Computed values

Co<sub>2</sub>NiAl<sub>5</sub> (I4mm) (uniaxially strained by -1.2% along [100]) was studied in EAM (force field), where its average volume per atom equals 12.3 Å3/atom. Cs2Ba2PAs (P4mm) was studied in B1WC, where its calculated band gap equals 1.73 eV.